First-principles data

Formula, Case, Theory, Remark, Result
bilayer of H-MoSTe (Te-Mo-S from the bottom) on H-MoSTe (S-Mo-Te from the bottom) in AbA BcB stacking, "sites lettered from the bottom, anions in capitals", DFT-LDA, not checked against measurements, energy of the valence band top measured from the vacuum level above -6.129 eV; conduction band minimum relative to the top vacuum level -5.178 eV
SnSSe (S-Sn-Se from the bottom) on ZrSe₂ bilayer with the ZrSe₂ layer on AbC and the SnSSe layer on BcA sites, "sites lettered from the bottom, anions in capitals, strained to a common lattice", r2SCAN+rVV10, not checked against measurements, zone-center VBM energy with the top-side vacuum level set to zero -5.702 eV; layer 1 contribution to the VBM (layers counted from the bottom) 100 %; layer 2 contribution to the VBM (layers counted from the bottom) 0.00 %; E_CBM(M) − E_vac (top side) -5.184 eV; share of the CBM partial charge density in layer 1 from the bottom 23 %; share of the CBM partial charge density in layer 2 from the bottom 77 %
NbOI₂-structured monolayer NbOBr₂, "at +2% strain along the halogen-bridged axis with the other axis held, relaxed from a polar start", r2SCAN+rVV10, not checked against measurements, valence band maximum relative to the vacuum above (at X) -5.921 eV; conduction band edge at Y with respect to the vacuum level above the slab -4.892 eV
bilayer of GaSe-type GaInSe2 (Se-Ga-In-Se from the bottom) in AbbA CbbC stacking, "sites lettered from the bottom, anions in capitals", r2SCAN+rVV10, not checked against measurements, "vacuum-aligned VBM (upper-side vacuum as zero, at 0.18 of the Γ-to-K path) -6.079 eV; layer 1 contribution to the VBM (layers counted from the bottom) 34 %; layer 2 contribution to the VBM (layers counted from the bottom) 66 %; E_CBM at Γ w.r.t. the vacuum above the top surface -4.618 eV; share of the CBM partial charge density in layer 1 from the bottom 70 %; share of the CBM partial charge density in layer 2 from the bottom 30 %"
bilayer of WSiGeN4 (N-Si-N-W-N-Ge-N from the bottom) on WSiGeN4 (N-Ge-N-W-N-Si-N from the bottom) in AbBcBbA CbBaBbC stacking, "sites lettered from the bottom, anions in capitals", DFT-LDA, not checked against measurements, energy of the valence band top measured from the vacuum level above -5.653 eV; conduction band minimum relative to the top vacuum level -4.032 eV
antiparallel bilayer of GaSe-type AlS in AbbA CbbC stacking, "sites lettered from the bottom, anions in capitals", HSE06 on r2SCAN+rVV10 geometries, not checked against measurements, "vacuum-aligned VBM (upper-side vacuum as zero, at 0.30 of the Γ-to-K path) -6.561 eV; layer 1 contribution to the VBM (layers counted from the bottom) 50 %; layer 2 contribution to the VBM (layers counted from the bottom) 50 %; E_CBM(M) − E_vac (top side) -3.958 eV; share of the CBM partial charge density in layer 1 from the bottom 50 %; share of the CBM partial charge density in layer 2 from the bottom 50 %"
bilayer of α-In2Se3-type Al2Te3 (fourfold side up) on α-In2Se3-type Al2Te3 (fourfold side down) in AbBcA CaBbC stacking, "sites lettered from the bottom, anions in capitals", optB86b-vdW, not checked against measurements, energy of the valence band top measured from the vacuum level above -4.358 eV; conduction band minimum relative to the top vacuum level -3.658 eV
bilayer of GaSe-type GaInS2 (S-In-Ga-S from the bottom) on GaSe in AbbA CaaC stacking, "sites lettered from the bottom, anions in capitals, strained to a common lattice", optB86b-vdW, not checked against measurements, energy of the valence band top measured from the vacuum level above -5.602 eV; conduction band minimum relative to the top vacuum level -4.497 eV
a parallel bilayer of MgCl2 on ZrS2 in AbC AbC stacking, "sites lettered from the bottom, anions in capitals, strained to a common lattice", rev-vdW-DF2 with spin-orbit coupling, not checked against measurements, zone-center VBM energy with the top-side vacuum level set to zero -6.436 eV; layer 1 contribution to the VBM (layers counted from the bottom) 100 %; layer 2 contribution to the VBM (layers counted from the bottom) 0.00 %; E_CBM(M) − E_vac (top side) -5.397 eV; share of the CBM partial charge density in layer 1 from the bottom 100 %; share of the CBM partial charge density in layer 2 from the bottom 0.00 %
Janus monolayer of SnS-type PbGeS₂ with the GeS half above and the PbS half below, relaxed from a polar start, r2SCAN+rVV10, not checked against measurements; another form is lower than the polar one, "E_VBM referred to the vacuum level above, on the Γ–X path at 0.80 of its length from Γ -5.478 eV; conduction band edge at Y with respect to the vacuum level above the slab -3.937 eV"
"GaInS₂Se monolayer (α-In₂Se₃ type, S-Ga-Se-In-S bottom to top)", "the polar form is the one with its fourfold metal below, in the reversed form with its fourfold metal above, on the polar form's lattice", PBEsol with spin-orbit coupling, not checked against measurements, zone-center VBM energy with the top-side vacuum level set to zero -5.262 eV; E_CBM at Γ w.r.t. the vacuum above the top surface -4.335 eV
"PtSSe/GaS (top/bottom) heterobilayer, AbbA BcA, PtSSe layer sequence Se-Pt-S from below", "sites lettered from the bottom, anions in capitals, strained to a common lattice", DFT-LDA, not checked against measurements, energy of the valence band top measured from the vacuum level above -6.481 eV; conduction band minimum relative to the top vacuum level -4.951 eV
bilayer of BiTeBr (Br-Bi-Te from the bottom) on BiTeBr (Te-Bi-Br from the bottom) in AbC AcB stacking, "sites lettered from the bottom, anions in capitals", HSE06 on r2SCAN+rVV10 geometries, not checked against measurements, "vacuum-aligned VBM (upper-side vacuum as zero, at 0.20 of the Γ-to-K path) -6.127 eV; layer 1 contribution to the VBM (layers counted from the bottom) 42 %; layer 2 contribution to the VBM (layers counted from the bottom) 58 %; E_CBM at Γ w.r.t. the vacuum above the top surface -3.988 eV; share of the CBM partial charge density in layer 1 from the bottom 55 %; share of the CBM partial charge density in layer 2 from the bottom 45 %"
Se-Ga-Ga-Te-Te-Ga-Ga-Se (bottom to top) Ga₂SeTe bilayer of GaSe-type layers in AbbA BccB stacking, "sites lettered from the bottom, anions in capitals", HSE06 on r2SCAN+rVV10 geometries, not checked against measurements, "vacuum-aligned VBM (upper-side vacuum as zero, at 0.19 of the Γ-to-K path) -5.857 eV; layer 1 contribution to the VBM (layers counted from the bottom) 48 %; layer 2 contribution to the VBM (layers counted from the bottom) 52 %; E_CBM at Γ w.r.t. the vacuum above the top surface -3.979 eV; share of the CBM partial charge density in layer 1 from the bottom 53 %; share of the CBM partial charge density in layer 2 from the bottom 47 %"
1L-HfSe₂ on polar 1L-In₂Te₃ (α-In₂Se₃ type), "2×2 on √3×√3 cells, rotated by 30°, the polar layer strained to fit, the polar layer's dipole towards HfSe2, which lies on its fourfold side", rev-vdW-DF2, "not checked against measurements; rough, as the gap is nearly or fully closed", energy of the valence band top measured from the vacuum level above -5.191 eV; conduction band minimum relative to the top vacuum level -5.193 eV
a bilayer of GaSe-type Ga2SeTe (Te-Ga-Ga-Se from the bottom) on SnSe2 in AbC BccB stacking, "sites lettered from the bottom, anions in capitals, strained to a common lattice", r2SCAN+rVV10, "not checked against measurements; rough, as the gap is nearly or fully closed", zone-center VBM energy with the top-side vacuum level set to zero -5.501 eV; layer 1 contribution to the VBM (layers counted from the bottom) 0.00 %; layer 2 contribution to the VBM (layers counted from the bottom) 100 %; E_CBM(M) − E_vac (top side) -5.474 eV; share of the CBM partial charge density in layer 1 from the bottom 96 %; share of the CBM partial charge density in layer 2 from the bottom 4 %
single-layer NbOI₂-type NbOFCl in which Cl and F occupy alternate bridge sites and each short metal pair straddles a bridging Cl, relaxed from a polar start, r2SCAN+rVV10, not checked against measurements; another form is lower than the polar one, valence band maximum relative to the vacuum above (at X) -5.951 eV; conduction band edge at Y with respect to the vacuum level above the slab -5.033 eV
a bilayer of GaSe-type In2SSe (Se-In-In-S from the bottom) on GaSe-type In2SSe (S-In-In-Se from the bottom) in AbbA BaaB stacking, "sites lettered from the bottom, anions in capitals", HSE06 on r2SCAN+rVV10 geometries, not checked against measurements, "vacuum-aligned VBM (upper-side vacuum as zero, at 0.19 of the Γ-to-K path) -6.494 eV; layer 1 contribution to the VBM (layers counted from the bottom) 50 %; layer 2 contribution to the VBM (layers counted from the bottom) 50 %; E_CBM at Γ w.r.t. the vacuum above the top surface -4.455 eV; share of the CBM partial charge density in layer 1 from the bottom 50 %; share of the CBM partial charge density in layer 2 from the bottom 50 %"
bilayer of HfSSe (S-Hf-Se from the bottom) in AbC BcA stacking, "sites lettered from the bottom, anions in capitals", optB86b-vdW, not checked against measurements, energy of the valence band top measured from the vacuum level above -5.853 eV; conduction band minimum relative to the top vacuum level -5.290 eV
3-layer stack of α-In2Se3-type Ga2Se3 (fourfold side down) in AbBcA BaAcB AbBcA stacking, "sites lettered from the bottom, anions in capitals", rev-vdW-DF2, "not checked against measurements; rough, as the gap is nearly or fully closed", energy of the valence band top measured from the vacuum level above -6.183 eV; conduction band minimum relative to the top vacuum level -6.329 eV
"AbbA CbbC bilayer of GaSe-type Ga₂SSe with an Se/Se interface, atomic planes S-Ga-Ga-Se-Se-Ga-Ga-S from the bottom", "sites lettered from the bottom, anions in capitals", rev-vdW-DF2 with spin-orbit coupling, not checked against measurements, "vacuum-aligned VBM (upper-side vacuum as zero, at 0.21 of the Γ-to-K path) -6.004 eV; layer 1 contribution to the VBM (layers counted from the bottom) 50 %; layer 2 contribution to the VBM (layers counted from the bottom) 50 %; E_CBM at Γ w.r.t. the vacuum above the top surface -4.406 eV; share of the CBM partial charge density in layer 1 from the bottom 50 %; share of the CBM partial charge density in layer 2 from the bottom 50 %"
an antiparallel bilayer of CdCl2 on ZrSe2 in AbC AcB stacking, "sites lettered from the bottom, anions in capitals, strained to a common lattice", DFT-LDA, not checked against measurements, energy of the valence band top measured from the vacuum level above -5.606 eV; conduction band minimum relative to the top vacuum level -5.310 eV
bilayer of GaSe-type GaInSe2 (Se-In-Ga-Se from the bottom) on ZrSe2 in AbC BccB stacking, "sites lettered from the bottom, anions in capitals, strained to a common lattice", HSE06 on r2SCAN+rVV10 geometries, not checked against measurements, zone-center VBM energy with the top-side vacuum level set to zero -6.009 eV; layer 1 contribution to the VBM (layers counted from the bottom) 97 %; layer 2 contribution to the VBM (layers counted from the bottom) 3 %; E_CBM(M) − E_vac (top side) -4.688 eV; share of the CBM partial charge density in layer 1 from the bottom 99 %; share of the CBM partial charge density in layer 2 from the bottom 1 %
monolayer boron phosphide on a polar monolayer of CuInP2Se6, "2×2 on 1×1 cells, the polar layer strained to fit, the polar layer's dipole away from boron phosphide, which lies on its side without the Cu", optB86b-vdW, not checked against measurements, energy of the valence band top measured from the vacuum level above -5.302 eV; conduction band minimum relative to the top vacuum level -4.796 eV